DFT results

dimer-reconstructed Si(100)-(2×1) surface with each dimer atom capped by one F, etch step F2(g) → F (on a further Si) + F (on the site's own Si and its neighbour Si), with the surface's Si-Si parted (the first reaction of F2 near the Si-O back bond of (*O)(*Si)(*SiF)SiF; O inserted in one of its back bonds), cell area 1.18 nm²; transition-state theory on HSE06-D3(BJ)//r2SCAN+rVV10 (remark: r2SCAN+rVV10 missed its lab check on barriers; another bond may react more easily); common logarithm of the reaction frequency per free site in s⁻¹ at 25 °C, gas supplied at 1 Torr 3.4; common logarithm of the reaction frequency per free site in s⁻¹ at 250 °C, gas supplied at 1 Torr 3.5; common logarithm of the reaction frequency per free site in s⁻¹ at 600 °C, gas supplied at 1 Torr 3.8